Computed values

crystal	space group	case	theory	remark	formation energy [eV/atom]	measured
tetragonal Ba2 Cu1 O4	#139	-	r²SCAN	-	-1.9	-
orthorhombic Cd3 La1 Mg2	#38	-	r²SCAN	-	-0.2	-
triclinic Cd1 Hg1 Mg2 Se3 Te1	#1	-	GGA-PBEsol	-	-0.7	-
monoclinic Ba1 Na1 O7 Sc1 Si2	#11	-	r²SCAN	-	-3.2	-
rhombohedral Co3 Cu3 Pt1	#160	-	GGA-PBEsol	-	0.1	-
orthorhombic Hf3 In1 P1	#63	-	GGA-PBEsol	-	-0.6	-
orthorhombic In1 Sc1 Te3	#36	-	DFT-LDA	doubtful: it includes the strain energy of another functional's geometry	-0.7	-
tetragonal Ac1 Na1 Pb2 S4	#119	-	r²SCAN	-	-1.4	-
B1 thorium(IV) carbide	-	-	rev-vdW-DF2	doubtful: it includes the strain energy of another functional's geometry	-0.4	formation enthalpy = -29.6 kcal/mol (single crystal, 298 K)
cubic Cu2 P1	#225	-	DFT-LDA	doubtful: it includes the strain energy of another functional's geometry	-0.1	-
monoclinic Ga1 I4 Y1	#12	isolated sheet, number of layers: 1	DFT-LDA	doubtful: it includes the strain energy of another functional's geometry	-1.3	-
monoclinic Ga1 In5 N4 Sb2	#8	-	r²SCAN	-	0.0	-
orthorhombic Ge2 Ir1 Pd1	#31	-	optB88-vdW	doubtful: it includes the strain energy of another functional's geometry	-0.3	-
triclinic I1 Ta1 Te4	#2	-	r²SCAN+D3(BJ)	-	-0.4	-
trigonal Ba1 Pb2 S3	#164	-	HSE	-	-1.1	-
monoclinic ordered SnS1.5Se0.5	#8	-	DFT-LDA	doubtful: it includes the strain energy of another functional's geometry	-0.5	-
RhCu4Al5	P4/m	-	vdW-DF-C09	doubtful: it includes the strain energy of another functional's geometry	-0.4	-
tetragonal Cr1 Cs4 S4	#121	-	PET-OMat-S (machine-learned potential)	-	-1.0	-
Bi3Sb3S4Te5	P1	sheet, 1 layer	DFT-LDA	doubtful: it includes the strain energy of another functional's geometry	-0.2	-
tetragonal In5 Ni2 Zr1	#139	-	mBEEF	doubtful: it includes the strain energy of another functional's geometry	-0.3	-
monoclinic Ni2 Te3 Zr1	#11	-	DFT-LDA	doubtful: it includes the strain energy of another functional's geometry	-0.5	-
orthorhombic Pb5 S8 Sn3	#25	-	PET-OMat-S (machine-learned potential)	-	-0.5	-
tetragonal In1 Rh2 Sn1	#139	-	r²SCAN	-	-0.4	-
trigonal C4 Hf3 Mo3 Nb2	#156	-	r²SCAN+SOC	-	-0.3	-
LiTaIrAl	F-43m	-	HSE	doubtful: it includes the strain energy of another functional's geometry	-0.8	-
Ga6PSb4As	C2	-	GGA-PBEsol	-	-0.2	-
monoclinic Mg1 Se5 Sn4	#12	-	SCAN+rVV10	doubtful: it includes the strain energy of another functional's geometry	-0.6	-
tetragonal Ag1 Mg6 Rh1	#139	-	PET-OMat-S (machine-learned potential)	-	-0.2	-
CaLa2Ag5Au	Amm2	-	r²SCAN	-	-0.4	-
tetragonal ordered Ba0.25Ca0.75Se	#123	-	r²SCAN	-	-2.3	-
rhombohedral Al4 Ni1 Rh2	#166	-	GGA-PBEsol	-	-0.8	-
HoMn2Si2	I4/mmm	-	SCAN+rVV10	-	-0.7	-